DFT (PBEsol) gives a (001) slab of CrCo2 in Cmcm (thickness t = 5.9 Å) (remark: doubtful) a magnetic moment of 0.17 μB/atom.
r2SCAN meta-GGA predicts that Ir4Pt2Al3Co3 in I4/mmm (remark: doubtful: it relaxed to a cell whose proportions differ from the given one's by over 8%) has a magnetic moment of 0.64 μB/atom.
mTASK gives YMn3Al2Ga2O12 in C2/m (remark: not the ground state) a magnetic moment of 0.60 μB/atom.
DFT (PBEsol) gives the (101) surface of KMnCl3 in P4/mbm (8.1 Å film) (remark: not the ground state) a magnetic moment of 1.00 μB/atom.
HSE06 hybrid DFT predicts that a (101) slab of Ti4NbGa3 in I4/mcm (thickness t = 11.2 Å) has a magnetic moment of 0.46 μB/atom.
HISS gives a (010) slab of TlFeBr3 in Pnma (thickness t = 7.6 Å) a magnetic moment of 0.80 μB/atom.
r2SCAN meta-GGA predicts that the (110) surface of NpSe in Fm-3m (6.0 Å film) has a magnetic moment of 2.21 μB/atom.
HSE06 hybrid DFT gives PbFe2SnO6 in Pmn21 (remark: not the ground state) a magnetic moment of 1.00 μB/atom.
DFT-LDA predicts that CoTeBr in Pmmn has a magnetic moment of 0.00 μB/atom.
DFT (PBEsol) gives a (100) slab of GdPt2Ge2 in P4/nmm (thickness t = 4.3 Å) a magnetic moment of 1.39 μB/atom.
MS0 predicts that CsRbMnI6 in F-43m has a magnetic moment of 0.33 μB/atom.
HSE06 hybrid DFT predicts that PbFe2HfO6 in Pmn21 (remark: not the ground state) has a magnetic moment of 1.00 μB/atom.
TASK gives D019 Co3Pt in P63/mmc a magnetic moment of 1.55 μB/atom.
DFT (PBEsol) gives NiPt5Al2 in I4/mmm a magnetic moment of 0.06 μB/atom.
DFT-LDA gives a (110) slab of Mn2FeAs in F-43m (thickness t = 4.0 Å) a magnetic moment of 2.16 μB/atom.
MS1 predicts that a (100) slab of BaAgVTe3 in P21/m (thickness t = 7.8 Å) has a magnetic moment of 0.33 μB/atom.